Computed values

At the rVV10 level, C₃H₁₂AlN [R3m, #160] (under biaxial strain of +1.2% in the (112̄0) plane) shows a calculated band gap of 5.20 eV.